orthorhombic Y4GeO8 (space group Pnma, #62) by r²SCAN => frequency of the strongest IR mode 338 cm⁻¹, integrated IR intensity (strongest peak) 1705 km/mol, total intensity of the IR-active modes 9813 km/mol, highest longitudinal-optic (LO) polar mode frequency 779 cm⁻¹
tetragonal Mg2Cd3TeS4 (space group I-4m2, #119) by r²SCAN+rVV10 and r²SCAN => frequency of the strongest IR mode 314 cm⁻¹, integrated IR intensity (strongest peak) 804 km/mol, total intensity of the IR-active modes 3085 km/mol, highest longitudinal-optic (LO) polar mode frequency 377 cm⁻¹